Calculated properties

DFT (LDA) gives rhombohedral Hg1 La2 Ni1 O6 (R-3, #148) a calculated smallest direct gap of 0.980 eV. LDA (VWN) gives monoclinic Al2 Cl2 S1 Se1 (Pm, #6) (+2.4% uniaxial strain along [010], other dimensions held) a calculated smallest direct gap of 3.194 eV. M06-SX predicts that rhombohedral F6 Mo1 Ni1 (R-3, #148) (-1.2% uniaxial strain along [0001]) has a calculated smallest direct gap of 2.912 eV and a largest spin moment on one atom of 1.829 μB. DFT (r2SCAN) gives tetragonal Al1 Cu1 Hg2 Se4 (I-42m, #121) a calculated smallest direct gap of 0.195 eV. HSE06+D3(BJ) predicts that α-tetrathiafulvalene (C6H4S4) (P21/c) (+1.5% biaxial strain in the (001) plane, other dimensions held) has a calculated smallest direct gap of 2.272 eV and a hole mass (harmonic mean over directions) of 2.155 m_e. mTASK predicts that orthorhombic ordered Mg<sub>0.5</sub>Zn<sub>0.5</sub>GaAlO<sub>4</sub> (Imm2, #44) (-1% biaxial strain in the (001) plane) has a calculated smallest direct gap of 5.623 eV. DFT-PBEsol gives monoclinic B1 H5 Zn1 (C2/c, #15) a calculated smallest direct gap of 2.328 eV. hybrid DFT (HSE06) gives triclinic ordered Ba<sub>5</sub>N<sub>2</sub>Se<sub>0.5</sub>S<sub>1.5</sub> (P1, #1) a calculated smallest direct gap of 1.551 eV, a shear modulus (Hill average) of 14.17 GPa, a Young's modulus (Hill average) of 36.97 GPa, a Poisson's ratio (Hill average) of 0.305, a longitudinal speed of sound in a polycrystal of 3.249 km/s and a transverse speed of sound in a polycrystal of 1.722 km/s. hybrid DFT (HSE06) gives trigonal Al1 As2 In2 P1 (P3m1, #156) (at 6 GPa) a calculated smallest direct gap of 1.643 eV and a hole mass (harmonic mean over directions) of 0.226 m_e. HSE06+D3 gives rhombohedral C1 O1 Se1 (R3m, #160) a calculated smallest direct gap of 5.475 eV, a shear modulus (Hill average) of 2.54 GPa, a Young's modulus (Hill average) of 6.40 GPa, an elastic constant C11 of 6.71 GPa, an elastic constant C12 of 2.59 GPa and an elastic constant C13 of 0.71 GPa. hybrid DFT (HSE06) gives Sn2PtSe6 (C2/m) (+2% biaxial strain in the (001) plane, other dimensions held) a calculated smallest direct gap of 1.580 eV. DFT (r2SCAN) predicts that orthorhombic Al3 Ga4 N4 P3 (Imm2, #44) has a calculated smallest direct gap of 0.377 eV. HISS gives monoclinic C<sub>6</sub>H<sub>6</sub>S<sub>6</sub> (P2<sub>1</sub>/c, #14) (at 3 GPa) a calculated smallest direct gap of 3.820 eV. B3LYP gives tetragonal C2 Ca1 (I4/mmm, #139) (+3% biaxial strain in the (001) plane) a calculated smallest direct gap of 4.341 eV. AM05 predicts that monoclinic Hf3 N8 Si3 (C2, #5) (+0.5% biaxial strain in the (001) plane) has a calculated smallest direct gap of 1.804 eV. SOGGA11 gives monoclinic CH<sub>3</sub>Br (P2<sub>1</sub>/c, #14) (on the lattice of CH3Cl) a calculated smallest direct gap of 4.963 eV. HSE06+D3(BJ) gives C5H5Br2N (Pca21) (at 1.5 GPa) a calculated smallest direct gap of 3.535 eV. DFT-PBEsol gives rhombohedral Pb1 Te7 Zn6 (R3m, #160) a calculated smallest direct gap of 1.065 eV. hybrid DFT (HSE06) gives orthorhombic Al2 B3 In3 P8 (P222, #16) (+2% biaxial strain in the (010) plane) a calculated smallest direct gap of 1.459 eV. hybrid DFT (HSE06) gives rhombohedral Be3 Cd1 Hg3 S7 (R3m, #160) (+0.5% uniaxial strain along [0001]) a calculated smallest direct gap of 1.164 eV. rMGGAC predicts that rhombohedral ordered GaTe<sub>0.5</sub>S<sub>0.5</sub> (R3m, #160) (-3% uniaxial strain along [1-100], other dimensions held) has a calculated smallest direct gap of 1.686 eV. DFT-PBEsol predicts that tetragonal Be1 Pb4 S4 Te1 (I4/m, #87) has a calculated smallest direct gap of 1.040 eV. vdW-DF2 gives orthorhombic Se2 Si1 (Ibam, #72) a calculated smallest direct gap of 2.310 eV. M08-HX gives orthorhombic ordered Mg<sub>0.25</sub>Hg<sub>0.75</sub>S<sub>0.5</sub>Se<sub>0.5</sub> (Fmm2, #42) a calculated smallest direct gap of 3.220 eV.